| formula | system | method | share of the mode's kinetic energy (on the defect's H) | share of the mode's kinetic energy (on a C 1.11 Å from the defect's H) | angle of the motion from the c axis (for the defect's H) [degrees] |
|---|---|---|---|---|---|
| 4H-SiC | complex of a vanadium-on-Si substitution and a H interstitial defect, 4H polytype, charge 0, Cs symmetry, local vibrational mode: the 2nd highest of 3, a bend or wag of H across its bond to C | r2SCAN | 0.89 | 0.09 | 65 |